Zr7Au (P4/mmm), on the lattice of Nb7Au | GGA-PBEsol | DOS near E_F (about ±0.2 eV) 0.887 states/eV per atom
Ta₂Mo (P3̄m1) | r2SCAN meta-GGA | phonon-induced electrical resistivity parallel to the basal plane at 300 K 14.55 μΩ-cm | e-ph resistivity at 300 K (I ∥ c) 17.75 μΩ-cm | λ_ep 0.676 | conduction-electron mean free path at 300 K 4.912 nm
IrGa₂ (Immm) | MACE-MPA-0 (machine-learned potential) | formation energy -0.38 eV per atom
HfTi₂Pt₄Bi₄ (I4̄2m) | r2SCAN meta-GGA | electron band mass 0.31 m0
RbNbO₃ (R3m), on the lattice of KNbO3 | r2SCAN meta-GGA (remark: without LO-TO splitting) | ω_max(Γ) 580 cm-1
CN (Pnnm), -1% uniaxial strain along [010] | r2SCAN meta-GGA | volume 6.1 Å^3/atom
HfSTe (P6̄m2) | rVV10 | volume 26.4 Å^3/atom
HfZr3Pb8 (Cm) | GGA-PBEsol | volume 24.6 Å^3/atom
Cu₂HgIn₂SeS₄ (Cm) | N12-SX (remark: doubtful: it includes the strain energy of another functional's geometry) | E_mix (ref. Cu₂HgIn₂S₅ and Cu₂HgIn₂Se₅, both Cm) 4.651 meV atom⁻¹
Ni9InSb2 (P-3m1) | GGA-PBEsol | volume 12.4 Å^3/atom
ordered In₀.₄Ga₀.₆As (I4̄m2) | BEEF-vdW | volume 26.5 Å^3/atom
ordered Sc₂Se₁.₅Te₁.₅ (Cm) | rVV10 (remark: doubtful) | electron band mass 0.43 m0
ordered Mg₀.₂Zn₀.₂Cd₀.₆Te (P1) | GGA-PBEsol (remark: doubtful) | ε_s 10.8
Zn₃SSe₂ (I4̄m2), +1.6% biaxial strain in the (001) plane | TASK | calculated electronic band gap 3.01 eV
SrTeF₆ (C2/m) | r2SCAN meta-GGA | volume 22.6 Å^3/atom
Al₂Ge (P3̄m1) | r2SCAN+rVV10 | DOS near E_F (about ±0.2 eV) 0.328 states/eV per atom | mean Fermi speed 11.13 10⁵ m/s
Li₄H₂O₂BrCl (Pm) | EV93 | mean high-frequency relative permittivity 2.764 | n_∞ (orientational average) 1.663
CaWO3 (R-3c) | HSE06 hybrid DFT | DOS near E_F (about ±0.2 eV) 0.364 states/eV per atom
Y3Ga (Pm-3m) | HSE06 hybrid DFT | calculated electronic band gap 0.00 eV
Cs₃ScF₆ (I4/m) | GGA-PBEsol | ε_s 10.6
AgGa₂AsTe₂ (I4̄m2) | WC | max. Γ phonon freq. (computed cell) 245.9 cm-1
RbNaAuAs (Ama2) | r2SCAN+D4 | formation energy -0.50 eV per atom
Cs₃Ta₂BiO₉ (P3̄m1) | SCAN+rVV10 | formation energy -2.17 eV per atom
YNiInSi₂ (I4̄m2) | MACE-MPA-0 (machine-learned potential) | lowest ω_opt(Γ) (< 0 if imaginary) 53.39 cm-1